First-principles data

BaSr3Mg2As4 (Cm), +1.5% [001] uniaxial strain / GLLB-SC / computed smallest direct gap 2.347 eV
As2Se3 (P-3m1), pressurized to 4 GPa / HSE06+D3 / computed smallest direct gap 0.657 eV; vs measured: As2Se3 (phase not stated) at ambient pressure: smallest direct gap = 2.0 eV (single crystal, 300 K, optical absorption)
AgNaSn2I6 (R3) / hybrid DFT (HSE06) / computed smallest direct gap 2.423 eV
Li2AgAsS4 (I-42m) / hybrid DFT (HSE06) / computed smallest direct gap 2.994 eV